Computed values

Calculations on tetragonal perovskite KNbO3 with DFT-PBEsol yield a calculated band gap Eg of 1.54 eV. Calculations on SiGe2 [#20] with Tersoff (force field) yield a cell volume per atom of 20.5 Å³/atom. With PET-OMat-S (machine-learned potential), we obtain for Si3CGe2(11-20) [#156] (d_slab = 7.3 Å) a surface energy γ of 0.58 J m⁻². Calculations on cesium molybdenum selenide (CsMo3Se3) [#176] with revPBE yield a calculated electronic gap between occupied and empty levels of 0.000 eV. Calculations on a (11-20)-oriented surface of copper gallium sulfide (CuGaS2) [#156] (d_slab = 3.7 Å) with DFT-PBEsol yield an ionization potential (IP) of 5.53 eV. Calculations on tetragonal SiS2(110) [#122] (d_slab = 14.0 Å) with PBEsol+D3(BJ) (remark: doubtful: it includes the strain energy of another functional's geometry) yield a surface energy γ of 0.84 J m⁻². Calculations on a (110)-oriented surface of palladium nickel silicide (PdNiSi2) [#26] (d_slab = 8.8 Å) with DFT-PBEsol yield a mean nearest-neighbor separation of 2.299 angstrom, a slab thickness d between the centres of the outermost atoms of 7.432 angstrom and a shortest interatomic distance of 2.229 angstrom. Calculations on a slab cut parallel to the (110) plane of Mo (approx. thickness 9 Å, Fe instead of the outermost Mo) with DFT-PBE yield a mean nearest-neighbor separation of 2.519 angstrom, a vertical distance between the top and bottom atoms of 6.149 angstrom and a substituent–host NN distance in the slab of 2.519 angstrom. Calculations on AlIn3BP5 [#8] with DFT-r2SCAN yield an electron effective mass m* of 0.34 m_e. Calculations on neutral V_{Cs} in cesium osmium oxide (CsOs2O6) [#141] (36-atom supercell, elemental reference states) with MACE-MPA-0 (machine-learned potential) yield a formation energy E_f of 3.14 eV. Calculations on neutral V_{Pb} in lead fluoride (PbF4) [#139] (Pb-rich environment, 25 atoms per supercell) with DFT (LDA) (remark: doubtful: it includes the strain energy of another functional's geometry) yield a formation energy E_f of 12.92 eV. Calculations on a sheet of BiSbTe3 [P21/m] (1 layer) with PBE+D3(BJ) yield a cleavage energy Ecl of 0.45 J m⁻². Calculations on a neutral H interstitial in MoIr [R-3m] (32-atom cell, Ir-rich) with DFT-PBE (remark: doubtful: it includes the strain energy of another functional's geometry) yield a formation energy E_f of 0.54 eV. Calculations on a (100)-oriented surface of lanthanum iridium silicide (LaIrSi3) [#107] (d_slab = 6.4 Å) with DFT-r2SCAN (remark: doubtful: it includes the strain energy of another functional's geometry) yield a surface energy γ of 1.32 J m⁻². Calculations on manganese iridium cobalt germanide (Mn2IrCoGe2) [#187] with SevenNet-l3i5 (machine-learned potential) yield an enthalpy of formation of -0.22 eV/atom. Calculations on FeCo6 [R-3m] with DFT-PBEsol yield an enthalpy of formation of 0.04 eV/atom. Calculations on ordered Sb2Se0.5Te2.5(010) [#12] (d_slab = 6.3 Å) with PBE+D3(BJ) yield an electron work function of 4.66 eV. Calculations on alpha-cristobalite SiO2 with DFT-PBEsol yield a length of lattice vector a of 5.026 angstrom and a cell length c of 7.003 angstrom. Measurements on it find a = 4.978, c = 6.948 Å (α-cristobalite). With DFT-PBEsol, we obtain for indium gallium scandium nitride (InGaSc4N6) [#8] an electron effective mass m* of 0.25 m_e. With DFT-PBE, we obtain for the (111) surface of cubic BaF2 [Fm-3m] (10.9 Å film) an ionization potential (IP) of 7.27 eV. With DFT-r2SCAN, we obtain for Mg_{Ag} in intermetallic AgCuIn4 [#97] (with 25% magnesium) a N(E) within ~0.4 eV of EF of 0.356 states/eV per atom. With DFT (LDA), we obtain for a neutral Zr vacancy (next to 6 Se) in Zr3S2Se4 [P-3m1] (36-atom cell, from the pure elements) (remark: doubtful: it includes the strain energy of another functional's geometry) a formation energy E_f of 7.55 eV. Calculations on neutral V_{Zn} (next to 3 Se and 1 Te) in ordered ZnSe0.5Te0.5 [#156] (36-atom supercell) with DFT-PBEsol yield an avg. 1NN radial relaxation around the defect (+ outward, − inward) of -0.106 angstrom and a maximum atomic displacement in the host lattice of 0.246 angstrom. Calculations on Li4C2P3N [#38] with DFT-PBEsol yield a ρ_calc of 1.305 g/cm^3, a mean nearest-neighbor separation of 1.785 angstrom, a length of lattice vector a of 6.539 angstrom, a unit-cell edge length b of 6.449 angstrom, a cell length c of 9.575 angstrom and an average N nearest-neighbor distance of 1.223 angstrom.